| crystal | system | method | remark | position of the +1/0 charge transition level relative to the valence-band maximum of 4H-SiC [eV] |
|---|---|---|---|---|
| Si-site Sb near the boundary between SiO₂ and polar-face 4H-SiC | 1.3 Å into the 4H-SiC from interface 2, the C face, (000-1), of 4H-SiC against SiO2, at a site bonded to 4 C | TASK | one site in one model; one charge is only metastable; the same calculation in HSE06 missed its lab check | 3.21 |